DFT results

formula; case; method; remark; result
CH₃-functionalized a-SiO₂ with 4.1 Si-CH₃ sites per nm²; "O atom (in C5H10O2; bonded to H and C) of reacted tBuCOOH (turned into C6H13O2 (with CH3 from the slab, on Si)), adsorbed at a surface density of 0.69 × 10¹⁴ per cm²"; r²SCAN+rVV10; "one small patch, and a learned potential made the glass; other products may be lower"; "bond length O-H 0.96 Å; bond length O-C 1.41 Å; height above the adsorbate-free surface's top heavy atom -0.7 Å"
amorphous Al2O3 with 7.2 OH per nm²; "surface O atom (bonded to H and 2 Al; donating an H bond to O; 2.5 Å below the adsorbate-free surface's top heavy atom) beside intact adsorbed GaCl3, coverage 0.90 per nm²"; r²SCAN+rVV10; "one small patch, and a learned potential made the glass; the surface is metastable, as it has a lower form; a bond of the surface opens"; "bond length O-H 1.00 Å; shortest bond length O-Al 1.78 Å; longest bond length O-Al 1.80 Å; hydrogen-bond length from H to its acceptor (donated to O) 1.68 Å"